Computed values

B1 MgO(100) on a cubic antiperovskite Sr3BiN(110) substrate | r2SCAN+rVV10 | work of separation: 0.436 J/m² | closest atomic contact across the interface: 2.58 angstrom | interface dipole Δ: -0.164 eV